SrSF in C2/m | TPSS | theoretical band gap 2.9 eV